DFT results

At the EV93 level, Ba3 Mg1 O4 in R3̄c shows a mean electronic relative permittivity of 3.994, a long-wavelength refractive index (mean over directions) of 1.999 and a birefringence (extraordinary less ordinary index) of 0.055.